Simulation summary

| formula | theory | energy difference for the hop (final minus initial) [eV] | migration barrier [eV] |
|---|---|---|---|
| C hopping along Sn(for Si⁰)-Si³⁺-NH(for O) at a Si(001)/SiO2 interface, model A (entry 1: Si-Si 2.39 Å, Si-O-Si 118°) | PET-MAD (a learned potential) | 1.88 | 2.29 |
| C hopping along Si³⁺-O-Si⁴⁺ at a Si(110)/SiO2 interface, model D (across 32: Si-O-Si 178°) | PET-MAD (a learned potential) | 1.97 | 2.01 |
| oxygen atom moving along Si(III)-Si(III)-O at the interface between (001)-oriented silicon and SiO$_2$ (model B, entry no. 2, Si-Si bond length of 2.26 Å and Si-O-Si bond angle of 125 degrees) | PET-MAD (a learned potential) | 6.40 | 6.76 |
| O hopping along O-Ge(for Si⁴⁺)-CH2(for O) in amorphous SiO2 with an oxygen vacancy (around 125: Si-O-Si 158° and 127°) at -1.0% strain | PET-MAD (a learned potential) | -3.09 | 1.13 |
| Be hopping along Si⁰-Si¹⁺-O at a Si(001)/SiO2 interface, model A (entry 29: Si-Si 2.37 Å, Si-O-Si 141°) | PET-MAD (a learned potential) | -1.29 | 0.389 |
| Li hopping along Si⁰-Si²⁺-O at a Si(001)/SiO2 interface, model A (entry 20: Si-Si 2.36 Å, Si-O-Si 139°) at +6.0% strain with charge +1 | PET-MAD (a learned potential) | -0.757 | 0.123 |
| B hopping along Si²⁺-O-Si⁴⁺ at a thick rough Si(001)/SiO2 interface, model C (across 11: Si-O-Si 135°) with charge +1 | PET-MAD (a learned potential) | -1.04 | 0.918 |
| S diffusion via the O–Si⁴⁺–S_O path in a-SiO$_2$ (model A, around site 144, ∠Si–O–Si = 174° and 131°) | HSE06 (VASP, on relaxed structures) | -2.36 | 0.111 |
| O hopping along Si³⁺-CH2(for O)-Si⁴⁺ at a thick Si(001)/SiO2 interface, model F (across 7: Si-O-Si 132°) at +5.0% strain | PET-MAD (a learned potential) | -0.133 | 1.73 |
| Si⁰ → Si²⁺ → O hop of N in Si(001)/SiO$_2$ interface model B (entry 35, d_Si-Si = 2.42 Å, θ_Si-O-Si = 145°, strain ε = -1.2%) | PET-MAD (a learned potential) | 4.00 | 4.86 |
| germanium diffusion via Si⁰–Si²⁺–O at the -2.0% strained Si(001)/SiO$_2$ interface (model A, entry 3, d(Si–Si) = 2.40 Å, ∠Si–O–Si = 126°) | PET-MAD (a learned potential) | -0.324 | 0.0912 |